cubic MoMnAs (F-43m), (110) facet, 5.9-Å-thick slab
functional: r2SCAN+rVV10
remark: doubtful
maximum site-projected spin moment: 3.233 μ_B

trigonal BaMnP2Se8 (P-3)
functional: r2SCAN+rVV10
maximum site-projected spin moment: 3.418 μ_B

monoclinic CaFeO2Br (C2/m)
functional: DFT-HSE06
maximum site-projected spin moment: 4.182 μ_B

rhombohedral Ca4ZnSn2 (R-3m), As atom occupying a Sn lattice site, sublattice concentration 1/8
functional: DFT-PBEsol
maximum site-projected spin moment: 0.032 μ_B